Calculated properties

When monoclinic Al₆P₂Sb₃As [Cm] is calculated with DFT (PBEsol) (remark: doubtful: it includes the strain energy of another functional's geometry), the Al₃PAs₂–Al₃PSb₂ mixing energy (Cm endmembers as reference) is 7.730 meV/atom.

We ran DFT (PBE) on MnFeB2 [Pmc21] (remark: doubtful: it includes the strain energy of another functional's geometry) and found that its E_form is -0.4 eV per atom.

When a (110) slab of fluorite-type Al₂Cu [Fm3̄m] (10.1 Å thick film) is calculated with DFT (PBEsol), the surface energy γ is 1.4 J/m^2.

We ran DFT (PBE) on neutral antimony on the gallium site (Sb_Ga) in trigonal ordered In₀.₅Ga₀.₅As₀.₅Sb₀.₅ [P3m1] (cell size N_atoms = 36) (remark: doubtful) and found that its net spin magnetisation per cell is 0.371 μB and its largest local magnetic moment (spin contribution) is 0.067 μB.